Computed values

crystal, case, functional, shortest Zr-O distance to the leaving ligand in the reactant [angstrom], longest Zr-O(leaving ligand) distance in the reactant geometry [angstrom], total Wiberg-Mayer bond order to the leaving ligand, QTAIM charge of the leaving ligand in the reactant [e], electronic bond dissociation energy without fragment relaxation [kJ mol⁻¹]
gas-phase reaction ZrCl3(acac) → ZrCl3 + acac, acac: acetylacetonato, PBE0-D3(BJ), 2.062, 2.127, 1.12, -0.62, 606